compound & case & functional & remark & ¹¹⁵In NQCC (C_Q) [MHz] \\
\hline
low-density amorphous InGaZnO$_4$ (4.75 g/cm³) & In atom (bonded to 5 O at 2.04 to 2.24 Å), pristine structure from quench run 8 & LAK on r2SCAN geometries & such values missed their lab check, which had only other elements; a learned potential made the glass & -99 \\